Computed values

At the B3LYP-D4/C-PCM level, the third transition state in the aqueous cleavage of the Si-Si bond of SiH(NH2)2-SiH3 (a cluster model of silicon-rich nitride) by F⁻ (3 further explicit waters, etchant at 1 mol/L, associative path; at this point: H transfer) shows a Si-Si bond distance (bond to the leaving group) of 4.641 Å and a magnitude of the imaginary vibrational frequency of 1334 cm^-1. At the B3LYP-D4/C-PCM level, the second intermediate in the aqueous cleavage of the Si-Si bond of SiH(OSiH3)(SiH3)-SiH3 (a cluster model of silicon's native oxide) by water (helped by NH3) (3 further explicit waters, etchant at 1 mol/L, associative path; at this point: with the bond broken and a new group on the center) shows a Si-Si bond distance (bond to the leaving group) of 4.060 Å. According to B3LYP-D4/C-PCM, the fourth intermediate in the aqueous cleavage of the Si-Si bond of SiH2(NH2)-SiH3 (a cluster model of silicon-rich nitride) by F⁻ (3 further explicit waters, etchant at 1 mol/L, associative path; at this point: with the bond broken and a new group on the center) has a Si-Si bond distance (bond to the leaving group) of 4.460 Å. According to B3LYP-D4/C-PCM, the second transition state in the aqueous cleavage of the Si-Si bond of SiH(SiH3)(OH)-SiH3 (a cluster model of silicon) by HF2⁻ with NH4⁺ (3 further explicit waters, etchant at 1 mol/L, its parts already together, associative path; at this point: Si-Si breaks and 3 H transfers) has a Si-Si bond distance (bond to the leaving group) of 3.577 Å and a magnitude of the imaginary vibrational frequency of 60 cm^-1. According to B3LYP-D4/C-PCM, TS2 of the water-mediated Si-Si bond cleavage in aqueous solution for the silicon model cluster Si(OH)₃-SiH(SiH₃)₂ (3 further explicit waters, in pure water, associative path; at this point: Si-Si breaks and H transfer) has a Si-Si bond distance (bond to the leaving group) of 2.942 Å and a magnitude of the imaginary vibrational frequency of 119 cm^-1. According to B3LYP-D4/C-PCM, the first transition state in the aqueous cleavage of the Si-Si bond of SiF3-SiH2SiH3 (a cluster model of silicon) by HF (3 further explicit waters, etchant at 1 mol/L, associative path; at this point: Si-F forms and 2 H transfers) has a Si-Si bond distance (bond to the leaving group) of 2.325 Å, a magnitude of the imaginary vibrational frequency of 65 cm^-1, a Si···F distance for the bond being formed of 2.543 Å and a ∠(incoming group···central atom–leaving group) of 73 deg. At the B3LYP-D4/C-PCM level, the earliest first-order saddle point in the aqueous HF₂⁻ cleavage of the Si-Si linkage of SiH(SiH₃)₂-SiH₃, a cluster representing silicon (1 further explicit water, etchant at 1 mol/L, associative path; at this point: Si-F forms) shows a Si-Si bond distance (bond to the leaving group) of 2.342 Å, a magnitude of the imaginary vibrational frequency of 82 cm^-1, a Si···F distance for the bond being formed of 2.077 Å and a ∠(incoming group···central atom–leaving group) of 85 deg. According to B3LYP-D4/C-PCM, the first transition state in the aqueous oxidation of the Si-Si bond of Si(OH)3-Si(SiH3)2GeH3 (a cluster model of SiGe) by peracetic acid (3 further explicit waters, etchant at 1 mol/L, multistep oxidation; at this point: Si-O forms and H transfer) has a Si-Si bond distance (bond to the leaving group) of 2.352 Å, a magnitude of the imaginary vibrational frequency of 168 cm^-1, a Si···O distance for the bond being formed of 2.267 Å and a ∠(incoming group···central atom–leaving group) of 79 deg. At the B3LYP-D4/C-PCM level, the intermediate in the aqueous oxidation of the Si-Si bond of SiHF-Si on an edge of a ten-atom cage cut from silicon and capped with H, as on a (100) face (a cluster model of silicon) by H2O2 with HF (3 further explicit waters, etchant at 1 mol/L, its parts already together, multistep oxidation; at this point: adduct) shows a Si-Si bond distance (bond to the leaving group) of 2.367 Å, a new-bond length d(Si–O) of 1.953 Å and an angle between the newly formed bond and the leaving-group bond of 85 deg. At the B3LYP-D4/C-PCM level, the second transition state in the aqueous oxidation of the Si-Si bond of SiF3-SiH2PH2 (a cluster model of phosphorus-doped silicon) by peracetic acid (3 further explicit waters, etchant at 1 mol/L, multistep oxidation; at this point: 2 Si-O bonds form, Si-Si breaks and O-O breaks) shows a Si-Si bond distance (bond to the leaving group) of 2.435 Å, a magnitude of the imaginary vibrational frequency of 468 cm^-1, a Si···O distance for the bond being formed of 2.807 Å and a ∠(incoming group···central atom–leaving group) of 106 deg. According to B3LYP-D4/C-PCM, the intermediate in the aqueous oxidation of the Si-Si bond of SiH(OH)-Si on an edge of a ten-atom cage cut from silicon and capped with H, as on a (100) face (a cluster model of silicon) by ClO⁻ (3 further explicit waters, etchant at 1 mol/L, multistep oxidation; at this point: adduct) has a Si-Si bond distance (bond to the leaving group) of 2.379 Å. According to B3LYP-D4/C-PCM, the third transition state in the aqueous cleavage of the Si-Si bond of Si(OH)3-Si(SiH3)(GeH3)2 (a cluster model of SiGe) by HF2⁻ (3 further explicit waters, etchant at 1 mol/L, associative path; at this point: H transfer) has a Si-Si bond distance (bond to the leaving group) of 4.737 Å and a magnitude of the imaginary vibrational frequency of 846 cm^-1. At the B3LYP-D4/C-PCM level, the second intermediate in the aqueous cleavage of the Si-Si bond of Si(OH)3-Si(GeH3)3 (a cluster model of SiGe) by F⁻ (3 further explicit waters, etchant at 1 mol/L, associative path; at this point: with the bond broken and a new group on the center) shows a Si-Si bond distance (bond to the leaving group) of 4.032 Å, a new-bond length d(Si–F) of 1.614 Å and an angle between the newly formed bond and the leaving-group bond of 153 deg. At the B3LYP-D4/C-PCM level, the intermediate in the aqueous oxidation of the Si-Si bond of SiF3-SiH2PH2 (a cluster model of phosphorus-doped silicon) by HO2⁻ (3 further explicit waters, etchant at 1 mol/L, multistep oxidation; at this point: adduct) shows a Si-Si bond distance (bond to the leaving group) of 2.358 Å, a new-bond length d(Si–O) of 1.772 Å and an angle between the newly formed bond and the leaving-group bond of 85 deg. According to B3LYP-D4/C-PCM, the third transition state in the aqueous cleavage of the Si-Si bond of SiH3-SiH3 (a cluster model of silicon) by HF2⁻ (2 further explicit waters, etchant at 1 mol/L, associative path; at this point: Si-F forms and 3 H transfers) has a Si-Si bond distance (bond to the leaving group) of 4.208 Å, a magnitude of the imaginary vibrational frequency of 185 cm^-1, a Si···F distance for the bond being formed of 2.208 Å and a ∠(incoming group···central atom–leaving group) of 100 deg. According to B3LYP-D4/C-PCM, the intermediate in the aqueous oxidation of the Si-Si bond of SiF3-Si(GeH3)3 (a cluster model of SiGe) by peracetic acid (3 further explicit waters, etchant at 1 mol/L, multistep oxidation; at this point: adduct) has a Si-Si bond distance (bond to the leaving group) of 2.358 Å, a new-bond length d(Si–O) of 1.820 Å and an angle between the newly formed bond and the leaving-group bond of 85 deg. According to B3LYP-D4/C-PCM, the first intermediate in the aqueous cleavage of the Si-Si bond of SiH(OSiH3)2-SiH3 (a cluster model of silicon's native oxide) by OH⁻ with N(CH3)4⁺ (3 further explicit waters, etchant at 1 mol/L, its parts already together, associative path; at this point: adduct) has a Si-Si bond distance (bond to the leaving group) of 2.353 Å. According to B3LYP-D4/C-PCM, the intermediate in the aqueous oxidation of the Si-Si bond of SiH(OH)-SiH2 in the ring SiH(OH)(SiH2)3 (a cluster model of amorphous silicon) by H2O2 (3 further explicit waters, etchant at 1 mol/L, multistep oxidation; at this point: adduct) has a Si-Si bond distance (bond to the leaving group) of 2.392 Å. At the B3LYP-D4/C-PCM level, TS-1 of Si-Si bond breaking by water in the silicon model cluster Si(SiH₃)(OH)₂-SiH₃ in aqueous solution (6 further explicit waters, in pure water, associative path; at this point: Si-O forms and H transfer) shows a Si-Si bond distance (bond to the leaving group) of 2.435 Å, a magnitude of the imaginary vibrational frequency of 562 cm^-1, a Si···O distance for the bond being formed of 1.955 Å and a ∠(incoming group···central atom–leaving group) of 175 deg. According to B3LYP-D4/C-PCM, the first intermediate in the aqueous cleavage of the Si-Si bond of Si(OH)2-Si on an edge of a ten-atom cage cut from silicon and capped with H, as on a (100) face (a cluster model of silicon) by OH⁻ with N(CH3)4⁺ (3 further explicit waters, etchant at 1 mol/L, its parts already together, associative path; at this point: adduct) has a Si-Si bond distance (bond to the leaving group) of 2.500 Å. At the B3LYP-D4/C-PCM level, the first intermediate in the aqueous oxidation of the Si-Si bond of SiF3-SiH2SiH3 (a cluster model of silicon) by HO2⁻ (3 further explicit waters, etchant at 1 mol/L, multistep oxidation; at this point: adduct) shows a Si-Si bond distance (bond to the leaving group) of 2.346 Å, a new-bond length d(Si–O) of 1.672 Å and an angle between the newly formed bond and the leaving-group bond of 124 deg. According to B3LYP-D4/C-PCM, the first transition state in the aqueous cleavage of the Si-Si bond of SiH(OSiH3)2-SiH3 (a cluster model of silicon's native oxide) by NH2O⁻ (3 further explicit waters, etchant at 1 mol/L, associative path; at this point: Si-O forms and H transfer) has a Si-Si bond distance (bond to the leaving group) of 2.342 Å, a magnitude of the imaginary vibrational frequency of 173 cm^-1, a Si···O distance for the bond being formed of 2.298 Å and a ∠(incoming group···central atom–leaving group) of 78 deg. At the B3LYP-D4/C-PCM level, TS2 for aqueous cleavage of the Si-Si bond of Si(OH)₃-SiH₂SiH₃ (silicon cluster model) by OH⁻ (3 further explicit waters, etchant at 1 mol/L, associative path; at this point: Si-Si breaks) shows a Si-Si bond distance (bond to the leaving group) of 2.884 Å and a magnitude of the imaginary vibrational frequency of 124 cm^-1. According to B3LYP-D4/C-PCM, the first transition state in the aqueous cleavage of the Si-Si bond of SiH(OSiH3)2-SiH3 (a cluster model of silicon's native oxide) by F⁻ with NH4⁺ (3 further explicit waters, etchant at 1 mol/L, its parts already together, associative path; at this point: Si-F forms) has a Si-Si bond distance (bond to the leaving group) of 2.334 Å, a magnitude of the imaginary vibrational frequency of 67 cm^-1, a Si···F distance for the bond being formed of 2.207 Å and a ∠(incoming group···central atom–leaving group) of 75 deg.